formula  case  theory  remark  result
the reaction HCOOH* → HCOO* + H* on Ru(10-15) precovered with 5.9 C2H5 per nm²  1.35 nm² cell  harmonic transition-state theory on r2SCAN+rVV10//rev-vdW-DF2  the same calculation in rev-vdW-DF2 missed its lab check on clean surfaces' barriers; the layer rearranges into a higher form than its reference, and a lower one may exist; the layer has a lower arrangement that the search missed; the search may have missed a lower arrangement of the layer  log10 of the forward rate constant in s⁻¹ (200 °C) 12.0; log10 of the forward rate constant in s⁻¹ (300 °C) 12.2; log10 of the forward rate constant in s⁻¹ (400 °C) 12.3
reaction Cu(dmap)2* → Cu(CH3N(CH3)CH2CH(CH2)O)(dmap)* + H* on Al-terminated θ-CuAl2(001) precovered with 2.7 C2H5 per nm², dmap being 1-dimethylamino-2-propoxide  1.83 nm² cell, dmap: 1-dimethylamino-2-propoxide  harmonic transition-state theory on RPBE//rev-vdW-DF2  the surface itself rearranges; an adsorbed state may be short-lived; may be too fast, as any rise to the separated fragments isn't counted  log10 of the forward rate constant in s⁻¹ (200 °C) -2.2; log10 of the forward rate constant in s⁻¹ (300 °C) 0.5; log10 of the forward rate constant in s⁻¹ (400 °C) 2.4
the reaction HfHCp(NH)Cl* → HfH(NH)Cl* + (Cp)* on Hf/N-terminated HfN(100)  -  harmonic transition-state theory on optB88-vdW//rev-vdW-DF2  the same calculation in rev-vdW-DF2 missed its lab check on barriers; a much lower path may exist  log10 of the forward rate constant in s⁻¹ (200 °C) -2.6; log10 of the forward rate constant in s⁻¹ (300 °C) 0.1; log10 of the forward rate constant in s⁻¹ (400 °C) 2.1; log10 of the backward rate constant in s⁻¹ (300 °C, per site at unit coverages) 2.5
the reaction CH3CH(CH3)NCHCH* → CH3CH(CH2)NCHCH* + H* on Ni/Si-terminated NiSi(010) (axes b < a < c)  -  harmonic transition-state theory on rev-vdW-DF2  this method missed its lab check on barriers  log10 of the forward rate constant in s⁻¹ (200 °C) 2.9; log10 of the forward rate constant in s⁻¹ (300 °C) 4.5; log10 of the forward rate constant in s⁻¹ (400 °C) 5.6; log10 of the backward rate constant in s⁻¹ (300 °C, per site at unit coverages) 0.6